Simulation summary

## MoP in P-6m2, #187, vacancy-assisted manganese migration, substitutional on the P site, paired with a P vacancy, chemical potentials limited by the elemental phases or spontaneous vacancy formation, competing compounds neglected
optB86b-vdW on r2SCAN geometries results
remark: the same calculation in r2SCAN missed its lab check; an upper bound; diffusion in real samples may be far faster
Q with thermal equilibrium vacancies (Mo-rich limit): 3.55 eV
Q with thermal equilibrium vacancies (P-rich limit): 4.92 eV